DFT results

1. monoclinic P21/c Hf₀.₅Zr₀.₅O₂ with 6.25% cation-site Gd doping and 1.56% of O sites vacant for charge compensation, film constrained in plane to the (001) net of the polar phase, biaxially strained by +2%, own lowest-energy orientation, alloy modeled by one Hf₁₅Zr₁₅Gd₂O₆₃ SQS: r²SCAN+rVV10 mean Born dynamical charge of Gd 3.96 e, mean Born dynamical charge of Hf 5.14 e, mean Born dynamical charge of Zr 5.23 e, mean Born dynamical charge of O -2.60 e